First-principles data

crystal  case  theory  remark  initial-state O 1s binding-energy shift (relative to its element's mean in the defect-free film) [eV]  initial-state O 1s binding-energy shift (relative to the same atom without the defect) [eV]
a-InGaZnO₄ (low density, 4.75 g/cc)  O atom (bonded to 3 In and 1 Zn; 3.87 Å from the defect) at an O vacancy (charge 0; the missing O was bonded to 2 In and 1 Ga; nearest metals Ga at 1.4 Å, In at 1.7 Å, In at 2.3 Å, Ga at 3.3 Å and Zn at 3.8 Å)  r²SCAN  not checked against measurements; a learned potential made the glass; with the core hole its sign may differ  -0.08  -0.08